Rb2BaHg2F4 (Cmmm) / r2SCAN+rVV10 / ΔEf -2.50 eV atom⁻¹
TaPd (P4/nmm) / DFT (r2SCAN) / ΔEf -0.37 eV atom⁻¹
SrClF (strontium fluorochloride) (Pnma) / DFT (r2SCAN) / ΔEf -3.57 eV atom⁻¹
Tl3BiAs2 (R3m) / DFT (r2SCAN) / ΔEf 0.03 eV atom⁻¹
TmAg2AsSe4 (P2) / DFT (r2SCAN) / ΔEf -0.73 eV atom⁻¹
TiMoH3 (P4/nmm) / DFT (r2SCAN) / ΔEf -0.31 eV atom⁻¹
Sr3Cu3ZnH (R3m) / DFT (r2SCAN) / ΔEf -0.15 eV atom⁻¹
Al2S3 (aluminum sulfide) (R-3c) / DFT (r2SCAN) / ΔEf -1.21 eV atom⁻¹; vs experiment: Al2S3 (P61): formation enthalpy = -172.9 kcal/mol, or -1.5 eV/atom (298 K, combustion microbomb calorimetry)
InGa2P4H3 (Cmc21) / hybrid DFT (HSE06) / ΔEf -0.22 eV atom⁻¹
YAgS2 (P21/c) / DFT (r2SCAN) / ΔEf -1.56 eV atom⁻¹
LiPb2InSe4 (C2/m) / r2SCAN+rVV10 / ΔEf -0.80 eV atom⁻¹
CaZn4Al2Ge2 (P4/mmm) / DFT (r2SCAN) / ΔEf -0.15 eV atom⁻¹